Computed values

r2SCAN predicts that yttrium replacing aluminum next to an oxygen vacancy in corundum (Al₂O₃) (q = 0) (remark: the vacancy's electrons may be shared out unevenly) has a Bader charge on a single Al atom at 2.3 Å from the defect centre of 1.42 e, a Bader charge on a single O atom at 2.3 Å from the defect centre of -1.63 e, a Bader charge on a single Al atom at 2.4 Å from the defect centre of 2.44 e, a Bader charge on a single O atom at 2.4 Å from the defect centre of -1.63 e, a Bader charge on a single Al atom at 2.5 Å from the defect centre of 2.40 e and a mean QTAIM charge q(O) of 2 atoms 2.5 Å from the centre of the defect of -1.60 e.